Simulation summary

PbAg2GeCl6 (R3, rhombohedral) was studied in r²SCAN, where its total (electronic + ionic) dielectric constant equals 11.9. Within PBEsol, Sn2GeSiO8 (C2/m, monoclinic) is found to have a total (electronic + ionic) dielectric constant of 13.7. Na2LiRhH6 (P-3m1) was studied in r2SCAN+D3(BJ)-ATM, where its total (electronic + ionic) dielectric constant equals 6.3. Within PBEsol, monoclinic Cu2SiS3 (remark: doubtful) is found to have a total (electronic + ionic) dielectric constant of 11.1. Ge3N4 (I-43d, cubic) was studied in r2SCAN+D3(BJ), where its total (electronic + ionic) dielectric constant equals 11.2. Measurements on Ge3N4 (phase not stated) find a static permittivity of 6.5 (film). Within PBEsol, CuPS3 (P42/mnm, tetragonal) (remark: doubtful) is found to have a total (electronic + ionic) dielectric constant of 9.6. OsThH6 (R-3m, rhombohedral) (P = 4 GPa) was studied in r²SCAN, where its total (electronic + ionic) dielectric constant equals 39.1. Within r²SCAN, AgFrS (Cmcm, orthorhombic) is found to have a total (electronic + ionic) dielectric constant of 8.1.